First-principles data

Ca4PdZn (P4/mmm, No. 123) by r2SCAN meta-GGA => intraband plasma frequency 3.93 eV, rms electron group velocity at EF 5.20 ×10⁵ m/s, λ × ρ0 19.0 ×10⁻¹⁶ Ω m², smallest principal plasma frequency 3.64 eV, largest principal plasma frequency 4.45 eV, product of resistivity and electron mean free path along the most favourable axis 16.6 ×10⁻¹⁶ Ω m²
YNi9Zn2 (R-3m, No. 166) by r2SCAN meta-GGA => intraband plasma frequency 3.49 eV, rms electron group velocity at EF 2.89 ×10⁵ m/s, λ × ρ0 13.6 ×10⁻¹⁶ Ω m², smallest principal plasma frequency 2.97 eV, largest principal plasma frequency 3.73 eV, product of resistivity and electron mean free path along the most favourable axis 12.3 ×10⁻¹⁶ Ω m²